First-principles data

[r2SCAN meta-GGA] monoclinic PdBr4 (P2/c), gap: HSE06, wavelength: 589, thickness: 500: computed Kane energy E_P of the lowest direct interband transition = 0.00 eV
[GGA-PBE] rhombohedral LuDyS3 (R3), gap: HSE06, wavelength: 589, thickness: 500 (remark: 4f levels left out): computed Kane energy E_P of the lowest direct interband transition = 0.71 eV
[r2SCAN meta-GGA] cubic Cu3La3Sb4 (I-43d), gap: HSE06, wavelength: 589, thickness: 500: computed Kane energy E_P of the lowest direct interband transition = 0.36 eV
[r2SCAN meta-GGA] orthorhombic In2Ca3As4 (Pnnm), gap: G0W0, wavelength: 589, thickness: 500: computed Kane energy E_P of the lowest direct interband transition = 2.44 eV
[r2SCAN meta-GGA] cubic MoKCs2F6 (Fm-3m), gap: HSE06, wavelength: 589, thickness: 500: computed Kane energy E_P of the lowest direct interband transition = 0.00 eV
[r2SCAN+rVV10] cubic Au3La3Sb4 (I-43d), gap: HSE06, wavelength: 589, thickness: 500: computed Kane energy E_P of the lowest direct interband transition = 0.19 eV
[r2SCAN meta-GGA] BaHfN2 (P4/nmm), gap: HSE06, wavelength: 450, thickness: 500: computed Kane energy E_P of the lowest direct interband transition = 2.22 eV
[r2SCAN+rVV10] hexagonal Ag2NaCsTe2 (P-6m2), gap: HSE06, wavelength: 589, thickness: 500: computed Kane energy E_P of the lowest direct interband transition = 0.00 eV
[r2SCAN+rVV10] orthorhombic MgSiAsP (I2_12_12_1), gap: HSE06, wavelength: 589, thickness: 500: computed Kane energy E_P of the lowest direct interband transition = 0.03 eV
[r2SCAN meta-GGA] trigonal ordered Sr1.5Ca1.5P2 (P3m1), gap: HSE06, wavelength: 589, thickness: 500: computed Kane energy E_P of the lowest direct interband transition = 0.25 eV
[r2SCAN meta-GGA] cubic Fe4ThP12 (Im-3), gap: HSE06, wavelength: 589, thickness: 500: computed Kane energy E_P of the lowest direct interband transition = 0.00 eV
[r2SCAN+rVV10] rhombohedral LuGeSe3 (R-3), gap: HSE06, wavelength: 589, thickness: 500: computed Kane energy E_P of the lowest direct interband transition = 0.11 eV
[r2SCAN meta-GGA] Ca2ZnH6 (Fm-3m), gap: HSE06, wavelength: 589, thickness: 500: computed Kane energy E_P of the lowest direct interband transition = 0.00 eV
[r2SCAN+rVV10] AgPb2BS4 (I-42m), gap: HSE06, wavelength: 589, thickness: 500: computed Kane energy E_P of the lowest direct interband transition = 0.00 eV
[r2SCAN+rVV10] tetragonal PtRb2I2Br4 (I4/mmm), gap: HSE06, wavelength: 589, thickness: 500: computed Kane energy E_P of the lowest direct interband transition = 0.00 eV
[r2SCAN meta-GGA] trigonal Ta2BaO6 (P-31m), gap: HSE06, wavelength: 589, thickness: 500: computed Kane energy E_P of the lowest direct interband transition = 0.00 eV